DFT results

Task: estimate the PBE0-D3(BJ)/SMD//B3LYP-D4 with no outer waters result for the aqueous conversion of [MoO2(C6H6O7)(OH)]⁻ (distorted octahedral, singlet, ligand bound by 1 alcohol O and 2 carboxyl O, protonated at carboxyl O ×2) to [MoO2(C6H6O7)(OH)]⁻ (trigonal bipyramidal, singlet, ligand bound by 1 alcohol O and 1 carboxyl O, protonated at carboxyl O ×2) (ligand, in any protonation state: citrate) (remark: not checked against measurements).
Answer: standard Gibbs energy change (ΔG°, 25 °C) 15.2 kJ mol⁻¹

Task: estimate the LC-ωPBE-D3(BJ)/SMD//B3LYP-D4 with no outer waters result for the aqueous conversion of [BiF2(OH)(H2O)2] (distorted square pyramidal, singlet) to [BiF2(OH)(H2O)3] (octahedral, singlet) (liquid water as the balancing species) (remark: not checked against measurements).
Answer: standard Gibbs energy change (ΔG°, 25 °C) 12.0 kJ mol⁻¹

Q: What does r2SCAN-D4/SMD//B3LYP-D4 with no outer waters give for the aqueous conversion of [Fe(C2H3O3)(H2O)4]²⁺ (octahedral, sextet, ligand bound by 1 alcohol O and 1 carboxyl O, protonated at carboxyl O) to [Fe(C2H3O3)(H2O)4]²⁺ (octahedral, sextet, ligand bound by 1 alcohol OH and 1 carboxyl O, protonated at coordinated alcohol O) (ligand, in any protonation state: glycolate) (remark: not checked against measurements)?
A: The standard Gibbs energy change (ΔG°, 25 °C) is 10.1 kJ mol⁻¹.

Task: estimate the ωB97M-V/SMD//B3LYP-D4 with 12 explicit outer waters and a learned potential's vibrations result for the aqueous conversion of [Fe(C2H3O3)(H2O)4]²⁺ (octahedral, sextet, ligand bound by 1 alcohol O and 1 carboxyl O, protonated at carboxyl O) to [Fe(C2H3O3)(H2O)5]²⁺ (octahedral, sextet, ligand bound by 1 alcohol O, protonated at carboxyl O) (balanced by liquid water; ligand, in any protonation state: glycolate) (remark: not checked against measurements; unsure by about 10 kJ/mol).
Answer: standard Gibbs energy change (ΔG°, 25 °C) 17.0 kJ mol⁻¹

Task: estimate the LC-ωPBE-D3(BJ)/SMD//B3LYP-D4 with no outer waters result for the aqueous conversion of [CoF3(OH)(H2O)2]⁻ (octahedral, singlet) to [CoF3(OH)]⁻ (tetrahedral, quintet) (liquid water as the balancing species) (remark: not checked against measurements; a species may have a lower form).
Answer: standard Gibbs energy change (ΔG°, 25 °C) -45.8 kJ mol⁻¹

Task: estimate the r2SCAN-D4/SMD//B3LYP-D4 with no outer waters result for the aqueous conversion of [Zr(C3H3O4)(OH)(H2O)5]²⁺ (dodecahedral, singlet, ligand bound by 2 carboxyl O, protonated at carboxyl O) to [Zr(C3H3O4)(OH)(H2O)5]²⁺ (capped octahedral, singlet, ligand bound by 1 carboxyl O, protonated at carboxyl O) (ligand, in any protonation state: malonate) (remark: not checked against measurements).
Answer: standard Gibbs energy change (ΔG°, 25 °C) 5.7 kJ mol⁻¹

Q: What does PBE0-D3(BJ)/SMD//B3LYP-D4 with no outer waters give for the aqueous conversion of [Ni(NH3)4(H2O)2]²⁺ (octahedral, triplet) to [Ni(NH3)4(H2O)]²⁺ (square pyramidal, triplet) (balanced by liquid water) (remark: not checked against measurements)?
A: The standard Gibbs energy change (ΔG°, 25 °C) is 11.2 kJ mol⁻¹.

Q: What does ωB97M-V/SMD//B3LYP-D4 with no outer waters give for the aqueous conversion of [TiOCl(H2O)4]⁺ (distorted octahedral, singlet) to [TiOCl(H2O)3]⁺ (trigonal bipyramidal, singlet) (balanced by liquid water) (remark: not checked against measurements)?
A: The standard Gibbs energy change (ΔG°, 25 °C) is 16.5 kJ mol⁻¹.